formula	space group	case	method	remark	result	lab value
MgSc2HfO6	R3	-	HSE06+BSE	-	binding energy E_bind of the lowest momentum-direct exciton 0.993 eV; photon energy of the first optically allowed exciton resonance 5.437 eV; n_BSE(589 nm) 2.104	-
RbGaH4	F-43m	under biaxial strain of +1% in the (111) plane, other dimensions fixed	HSE06+BSE	-	binding energy E_bind of the lowest momentum-direct exciton 1.303 eV; photon energy of the first optically allowed exciton resonance 5.063 eV; n_BSE(589 nm) 1.833	-
KNa2VO4	I-42m	under 7.5 GPa	HSE06+BSE	-	binding energy E_bind of the lowest momentum-direct exciton 2.589 eV; photon energy of the first optically allowed exciton resonance 3.457 eV; n_BSE(589 nm) 1.846	-
beta-cristobalite silica	I-42d	-	HSE06+BSE	-	binding energy E_bind of the lowest momentum-direct exciton 1.363 eV; n_BSE(589 nm) 1.546	SiO2 (amorphous): refractive index = 1.46 (glass); SiO2 (α-quartz, P3121): exciton binding energy = 0.6 eV (single crystal, approximate, absorption edge minus first exciton peak)
NaLiSeO4	F-43m	-	HSE06+BSE	-	binding energy E_bind of the lowest momentum-direct exciton 2.223 eV; n_BSE(589 nm) 1.584	-
Rb2LiAlF6	Fm-3m	-	HSE06+BSE	-	binding energy E_bind of the lowest momentum-direct exciton 1.587 eV; n_BSE(589 nm) 1.510	-
YLuPAsO8	I-4m2	in the YLuVAsO8 lattice	HSE06+BSE	doubtful	binding energy E_bind of the lowest momentum-direct exciton 0.850 eV; n_BSE(589 nm) 1.872	-
hexagonal mercuric oxide	-	+2.4% [0001] uniaxial strain, lateral dimensions fixed	HSE06+BSE	-	binding energy E_bind of the lowest momentum-direct exciton 0.407 eV	-
HZO (HfZrO4)	Cmmm	under biaxial strain of +1.5% in the (100) plane, other dimensions fixed	HSE06+BSE	-	binding energy E_bind of the lowest momentum-direct exciton 0.438 eV; n_BSE(589 nm) 2.218	-
Rb3ClBr2	P-3m1	in the Cs3ClBr2 lattice	HSE06+BSE	-	binding energy E_bind of the lowest momentum-direct exciton 1.306 eV; photon energy of the first optically allowed exciton resonance 3.773 eV; n_BSE(589 nm) 1.700	-
cristobalite-type boron arsenate	-	-2.4% isotropic strain within the (110) plane	G0W0+BSE	-	binding energy E_bind of the lowest momentum-direct exciton 1.681 eV; photon energy of the first optically allowed exciton resonance 6.733 eV; n_BSE(589 nm) 1.721	unstrained BAsO4 (tetragonal, I-4): refractive index = 1.68 (at 589 nm)
MgAl2TiO6	R3	-3.6% [0001] uniaxial strain, lateral dimensions fixed	G0W0+BSE	-	binding energy E_bind of the lowest momentum-direct exciton 1.143 eV; photon energy of the first optically allowed exciton resonance 5.406 eV; n_BSE(589 nm) 1.951	-